crystal  symmetry  case  theory  remark  dissociation barrier of adsorbed H2O with the functional used in this calculation [eV]  H2O dissociation TS energy (functional used in this trial) [eV]
ZrGeO4  I41/a  (001) surface  r²SCAN  on (001), O next to Zr, H to O and Zr  0.38  -0.62